DFT results

At the HSE06 hybrid DFT level, Sb_S defect in a free-standing 1T-ZrS2 monolayer (remark: a lower bound, as the guest's own compounds aren't counted; not checked against measurements) shows a neutral defect formation energy under Zr-rich conditions, with μ_Sb referenced to solid Sb of 0.72 eV and a neutral defect formation energy under S-rich conditions, with μ_Sb referenced to solid Sb of 3.37 eV.
At the r²SCAN+rVV10 level, a neighbouring Re_Mo + O_Se defect pair in a free-standing 2H-MoSe2 monolayer (remark: not checked against measurements) shows a formation energy when neutral (from hcp Re, O2 gas, bcc Mo and solid Se) of 0.41 eV.
According to rev-vdW-DF2, Ni_S defect in a free-standing 1T-SnS2 monolayer (remark: the same atoms are lower as another defect; a lower bound, as the guest's own compounds aren't counted; not checked against measurements) has a formation energy in charge state 0, Sn-rich conditions, with Ni in equilibrium with fcc Ni of 1.71 eV and a formation energy in charge state 0, S-rich conditions, with Ni in equilibrium with fcc Ni of 2.26 eV.
According to rev-vdW-DF2, Y_Mo–H_ad complex in free-standing monolayer 2H-MoS2 (remark: the same atoms are lower as another defect; a lower bound, as the guest's own compounds aren't counted; not checked against measurements) has a defect formation energy (DFE) at q = 0, Mo-rich, with Y relative to hcp Y and H relative to H2 gas of 1.21 eV and a defect formation energy (DFE) at q = 0, S-rich, with Y relative to hcp Y and H relative to H2 gas of -1.46 eV.
At the HSE06 hybrid DFT level, a pair of neighbouring C_S substitutional defects in the same plane of a free-standing 2H-WS2 monolayer (remark: a lower bound, as the guest's own compounds aren't counted; not checked against measurements) shows an E_form (neutral), W-rich, C from graphite of 5.13 eV and an E_form (neutral), S-rich, C from graphite of 7.87 eV.
According to r²SCAN+rVV10, Si-for-Ga substitution in a freestanding monolayer of GaTe (remark: not checked against measurements) has a formation energy when neutral (from diamond-structure Si and solid Ga) of 1.94 eV.
According to rev-vdW-DF2, a pair of neighbouring O_Te substitutional defects in the same plane of a free-standing 2H-MoTe2 monolayer (remark: a lower bound, as the guest's own compounds aren't counted; not checked against measurements) has an E^f(q = 0) at the Mo-rich limit, O chemical potential set by gaseous O2 of -4.30 eV and an E^f(q = 0) at the Te-rich limit, O chemical potential set by gaseous O2 of -3.77 eV.
At the r²SCAN+rVV10 level, N-site CH2 substitutional in a freestanding hexagonal BN sheet (remark: the same atoms are lower as another defect; a lower bound, as the guest's own compounds aren't counted; not checked against measurements) shows an E_form (neutral), B-rich, C from graphite and H from H2(g) of 2.21 eV and an E_form (neutral), N-rich, C from graphite and H from H2(g) of 4.90 eV.